## TaPtS₄ (space group P2/m, #10), at 1 GPa
PBE+D3(BJ) results
density of states within about 0.2 eV of the Fermi level: 0.580 states/eV per atom

## tungsten triselenide (WSe₃) (space group P4/nmm, #129)
optB88-vdW results
remark: doubtful: it relaxed to a cell whose proportions differ from the given one's by over 8%
density of states within about 0.2 eV of the Fermi level: 0.333 states/eV per atom
elastic constant C11: 71.41 GPa
elastic constant C12: 44.38 GPa
elastic constant C13: 8.05 GPa
elastic constant C33: 18.95 GPa
elastic constant C44: -0.11 GPa